orthorhombic V4MnNi10 in Immm by DFT (r2SCAN) -> shear modulus 92 GPa, Young's modulus E 241 GPa
lammerite (copper(II) arsenate) in P21/c by r2SCAN+U -> shear modulus 51 GPa, Young's modulus E 133 GPa
hexagonal Cu5FeGa2Rh4O13 in P-6m2 by r2SCAN+U -> shear modulus 50 GPa, Young's modulus E 137 GPa
monoclinic CuScF6 in Cm by r2SCAN+U -> shear modulus 35 GPa, Young's modulus E 87 GPa
hexagonal molybdenum dinitride in P63/mmc by DFT (r2SCAN) -> shear modulus 217 GPa, Young's modulus E 539 GPa
hexagonal Nd3Tb3CrSbTe in P-6 by DFT (PBEsol) -> shear modulus 31 GPa, Young's modulus E 78 GPa
alpha-zirconium in P63/mmc by DFT (r2SCAN) -> shear modulus 41 GPa, Young's modulus E 108 GPa [experiment: shear modulus 36.4 GPa (α, hcp), Young's modulus 94.5 GPa]
rhombohedral Na3CaY3Te7 in R3m by r2SCAN+rVV10 -> shear modulus 21 GPa, Young's modulus E 52 GPa
rhombohedral AgSnTe2 in R-3m by r2SCAN+rVV10 -> shear modulus 27 GPa, Young's modulus E 71 GPa
monoclinic P12O25 in P21/m by r2SCAN+rVV10 -> shear modulus 38 GPa, Young's modulus E 91 GPa
trigonal Ti5Mn4 in P-31m by DFT (r2SCAN) -> shear modulus 38 GPa, Young's modulus E 91 GPa
triclinic GaAl3O6 in P-1 by r2SCAN+rVV10 -> shear modulus 104 GPa, Young's modulus E 267 GPa
tetragonal K3Ta2TcO8F in P4/mmm by DFT (r2SCAN) -> shear modulus 106 GPa, Young's modulus E 261 GPa
tetragonal BaHfN2 in P4/nmm by DFT (r2SCAN) -> shear modulus 45 GPa, Young's modulus E 119 GPa
tetragonal Rh2NbSn in I4/mmm by DFT (r2SCAN) -> shear modulus 66.8 GPa, Young's modulus E 181 GPa
cubic Ti3Mn4Al in Im-3m by DFT (r2SCAN) -> shear modulus 59 GPa, Young's modulus E 146 GPa
hexagonal GaTi3N2 in P63/mmc by DFT (r2SCAN) -> shear modulus 128 GPa, Young's modulus E 314 GPa
orthorhombic PbHfSe3 in Pnma by r2SCAN+rVV10 -> shear modulus 20 GPa, Young's modulus E 50 GPa
hexagonal Mg3MoN4 in P-6m2 by DFT (r2SCAN) -> shear modulus 142 GPa, Young's modulus E 344 GPa
orthorhombic ZnBe2Si3N6 in C222 by DFT (r2SCAN) -> shear modulus 162 GPa, Young's modulus E 393 GPa
monoclinic Cs4BiCu6SbF22 in Cm by r2SCAN+U -> shear modulus 17 GPa, Young's modulus E 43 GPa
tetragonal BaTmCuFeO5 in P4mm by r2SCAN+U -> shear modulus 64 GPa, Young's modulus E 164 GPa
tetragonal PbIn4Te3 in I4/mcm by r2SCAN+rVV10 -> shear modulus 17 GPa, Young's modulus E 43 GPa
trigonal Zr2TiC3 in P-3m1 by DFT (r2SCAN) -> shear modulus 172 GPa, Young's modulus E 416 GPa
monoclinic Co3F10 in P21 by r2SCAN+U -> shear modulus 26 GPa, Young's modulus E 56 GPa
rhombohedral K3CaY3Te7 in R3m by r2SCAN+rVV10 -> shear modulus 20 GPa, Young's modulus E 49 GPa
monoclinic Ba9Nb5Mo7O36 in C2 by DFT (PBEsol) -> shear modulus 113 GPa, Young's modulus E 284 GPa
Ba2AuAs in Fm-3m by DFT (r2SCAN) -> shear modulus 22 GPa, Young's modulus E 56 GPa
hexagonal YCo in P63/mmc by DFT (r2SCAN) -> shear modulus 40 GPa, Young's modulus E 101 GPa
rhombohedral LiCrTc2O6 in R3 by r2SCAN+U -> shear modulus 49 GPa, Young's modulus E 132 GPa
Rb2KZrTeBrF4 in I4mm by DFT (r2SCAN) -> shear modulus 6 GPa, Young's modulus E 17 GPa
cubic FeCoPd14Be16 in Fm-3m by DFT (r2SCAN) -> shear modulus 96.5 GPa, Young's modulus E 248 GPa